RuNiCu intermetallic in Imm2, at p = 7.5 GPa by r2SCAN meta-GGA => maximum first-shell Ni–neighbour separation r$_{max}$ 2.605 Å, change in cell volume -2.977 %